Calculated properties

| Compound | Space group | Functional | Mass per unit volume [g/cm3] | Mean nearest-neighbour distance [angstrom] | Lattice parameter a [angstrom] | Unit-cell edge length c [angstrom] | Mean distance d<sub>avg</sub> of the 4 nearest atoms from the Cd site [angstrom] |
|---|---|---|---|---|---|---|---|
| MgLaZn<sub>2</sub>Cd | I-4m2, no. 119 | r²SCAN | 6.022 | 2.768 | 4.336 | 11.92 | 2.777 |